Task: estimate the HSE result for the (110) facet of Ti₅Ru₄Cu (P4/m) (14.4 Å film).
Answer: WF 3.8 eV

Task: estimate the AM05 result for the (100) facet of Y₂Pt₂Bi (P4/mbm) (15.8 Å film).
Answer: WF 2.9 eV

Task: estimate the HISS result for the (100) facet of Nb₂RuSi₂ (P4/mbm) (9.1 Å film) (remark: doubtful: the k-mesh, or the interpolation on it, may be too coarse).
Answer: WF 4.6 eV

Task: estimate the HSE result for the (0001) facet of Ta₃Mo₄ (R3̄m) (13.0 Å film).
Answer: WF 3.9 eV

Task: estimate the mBEEF result for the (110) surface of WAl (Fd-3m) (8.8 Å film).
Answer: WF 4.8 eV

Q: What does DFT-LDA give for the (112̄0) facet of CaZn (R3̄m) (10.9 Å film)?
A: The WF is 3.4 eV.

Task: estimate the GGA-PBEsol result for the (010) facet of FeN₂ (Pnnm) (4.6 Å film).
Answer: WF 4.6 eV

Q: What does GGA-PBEsol give for the (010) facet of CrIr₅ (Cmmm) (22.7 Å film)?
A: The WF is 5.3 eV.

Q: What does HSE give for the (110) facet of La₂H₅ (I4₁/amd) (9.7 Å film)?
A: The WF is 1.7 eV.

Q: What does HSE give for the (001) facet of Sc₂NiAl₄Ge₂ (I4/mmm) (9.3 Å film)?
A: The WF is 3.2 eV.

Q: What does GGA-PBEsol give for the (110) facet of Pt₄NiAg (P4/mmm) (3.9 Å film)?
A: The WF is 5.6 eV.

Task: estimate the GGA-PBEsol result for the (001) facet of Ti₈Zn (I4/mmm) (3.9 Å film).
Answer: WF 3.8 eV